Simulation summary

When MgRhF6 [P312] is calculated with r²SCAN, the average volume per atom is 11.6 Å³/atom.

When Cr(BF4)2 [C2/c] is calculated with r2SCAN+U, the electron DOS mass m_de is 11 m_0, the effective density of states for electrons at room temperature is 9e+20 per cm³, the energy difference from the first conduction band to the next with the same spin is 0.07 eV, the energy offset to the CBM of the other spin channel is 2.31 eV, the effective hole mass is 17 m_0 and the hole DOS mass m_dh is 10 m_0.

We ran r²SCAN on Zr3Al2 [P4/mbm] and found that its average net Bader charge per Zr atom is 0.85 e and its average net Bader charge per Al atom is -1.28 e.

We ran r²SCAN on MgRh4 [I4/m] and found that its small-sphere absorption in water over the 400–700 nm range is 8.8 μm²/μm³ and its small-sphere absorption in water over the 700–1350 nm range is 2.1 μm²/μm³.